## yellow-phase RbSnI3 (Pnma, orthorhombic)
r2SCAN+rVV10 results
density: 4.71 g/cm³
energy above competing phases: -15 meV/atom
cohesive energy: 2.76 eV/atom

## Tl2HgSnS4 (I-42m)
r2SCAN results
density: 6.74 g/cm³
energy above competing phases: 17 meV/atom
cohesive energy: 2.87 eV/atom
experiment: density 6.876 g/cm³ (tetragonal, calculated from X-ray cell)